With GGA-PBE, we obtain for MgCuO2 (Pmn21) a total magnetic moment per atom of 0.22 Bohr magnetons per atom. With GGA-PBE, we obtain for Fe<sub>4</sub>Ni (C2/m) (+3% (100) biaxial strain, out-of-plane dimension fixed) a total magnetic moment per atom of 2.21 Bohr magnetons per atom. In experiments on unstrained Fe0.8Ni0.2 (alloy), the saturation moment per atom is 2.22 μB. Calculations on LaNdO<sub>3</sub> (P3m1) (-1.6% equibiaxial strain in (0001)) with LDA yield a total magnetic moment per atom of 0.60 Bohr magnetons per atom. With GGA-PBE, we obtain for MgFe<sub>2</sub>P (Pnma) a total magnetic moment per atom of 0.85 Bohr magnetons per atom. With r²SCAN, we obtain for BaSrRu<sub>2</sub>O<sub>6</sub> (Imm2) (+2% (001) biaxial strain, out-of-plane dimension fixed) a total magnetic moment per atom of 0.40 Bohr magnetons per atom. Calculations on InCo<sub>7</sub>O<sub>12</sub> (Im-3) with PBE+U yield a total magnetic moment per atom of 0.10 Bohr magnetons per atom. Calculations on magnetite (Fe<sub>3</sub>O<sub>4</sub>) (+2.4% strain along the [111] axis, no transverse cell relaxation) with GGA-PBE (remark: not the ground state) yield a total magnetic moment per atom of 1.97 Bohr magnetons per atom. In the lab, unstrained Fe3O4 (inverse spinel, Fd-3m) shows a saturation moment per atom of 0.57 μB. With PBE+U, we obtain for Sr<sub>5</sub>Mn<sub>2</sub>SbO<sub>10</sub> (I4/mmm) a total magnetic moment per atom of 0.39 Bohr magnetons per atom.